Calculated properties

A mercury-for-tin substitution in tetragonal rutile SnO2 (charge -2, atom: Sn with 6 O at 1.98 to 2.09 Å, 3.2 Å from the defect) was studied in r2SCAN ΔSCF (remark: such values missed their lab check, which had only other elements), where its Sn 3d XPS chemical shift relative to the defect-free host equals -1.06 eV, its Sn 3d initial-state CLS vs. defect-free bulk equals -1.06 eV and its screening contribution to the Sn 3d binding-energy shift with respect to the pristine crystal equals 0.00 eV.